r2SCAN run on orthorhombic Fe₅CoPd₆ (Immm, #71) finished: atomic volume = 13.6 Å3/atom